DFT results

r2SCAN run on NiPd7Pt4 (space group P-3m1), Co atom occupying a Pd lattice site (site 3 of 4), 3.57% Co doping finished: near-Fermi-level density of states (DOS, window half-width ≈ 0.4 eV) = 1.207 states/eV per atom, spin polarization near the Fermi level = -23.62 %, total spin moment per cell = 18.9 μB, largest atomic spin magnetic moment = 2.265 μB
HSE06 run on CdPb3SeTe3 (0 1 0) surface (space group Amm2), d_slab = 13.2 Å (remark: doubtful: the cell's symmetry or starting geometry may have kept it from a lower structure) finished: theoretical Eg (direct) = 0.845 eV
HISS run on Ir2NiCu2Al5 (space group Amm2), (010) surface, 4.2 Å film (remark: doubtful: it includes the strain energy of another functional's geometry) finished: surface energy σ = 1.73 J/m^2
LDA run on CoS4Ti2 (0 0 1) surface (space group C2/m), d_slab = 15.3 Å (remark: doubtful: it includes the strain energy of another functional's geometry) finished: surface energy σ = 1.83 J/m^2
r2SCAN+SOC run on Sc3Ga2N5 (space group Immm), (010) surface, 8.9 Å film (remark: doubtful: it includes the strain energy of another functional's geometry) finished: surface energy σ = 1.08 J/m^2
HSE06 run on ordered MgMnTe0.5Se1.5 (space group Fmm2) (remark: not the ground state) finished: theoretical VBM–CBM gap = 2.37 eV
r2SCAN0 run on strontium stannate (SrSnO3) (space group Imma), Ag atom occupying a Sn lattice site, 12.5% Ag doping (remark: doubtful) finished: theoretical maximum gap around the Fermi energy = 2.317 eV; vs observed: undoped SrSnO3 (Pnma): band gap 4.0 eV (approximate value)
AM05 run on CsF6NaPb (space group P312), neutral interstitial H, 27-atom simulation cell finished: theoretical energy gap between occupied and unoccupied states = 0.355 eV